crystal  system  functional  remark  shift of the electron barrier (positive if the effective work function rises) [eV]
Y on Hf's site in a stack of monoclinic HfO₂(010) between TiN(001) electrodes  2.8 Å from the outer electrode plane, interface 1, nearest neighbours 7 O, 9.4×10¹³ per cm²  LAK  one site in one model; only its sign was checked against measurements  0.26